Simulation summary

We ran HSEsol on a 2D sheet of SiP (bilayer, parallel stacking, P over Si) and found that its theoretical bandgap energy is 1.57 eV.